DFT results

Task: estimate the harmonic transition-state theory on r2SCAN+rVV10//rev-vdW-DF2 result for the reaction Rh(EtCp)(CO)2* → Rh(cyclo[C(CHCH3)CHCHCHCH])(CO)2* + H* on Rh(111) precovered with 10.2 O per nm² (supercell area of 1.57 nm²) (remark: the same calculation in rev-vdW-DF2 missed its lab check on clean surfaces' barriers; the barrier may be far too high, as the path may not begin at the reactant's lowest pose; the slab's lower magnetic state isn't used; may be too fast, as any rise to the separated fragments isn't counted).
Answer: log₁₀ of the forward rate constant kf (s⁻¹) at 200 °C -0.1, log₁₀ of the forward rate constant kf (s⁻¹) at 300 °C 2.3, log₁₀ of the forward rate constant kf (s⁻¹) at 400 °C 3.9 and log₁₀ of the reaction probability per gas-surface collision at 300 °C, without blocking by the layer 0.0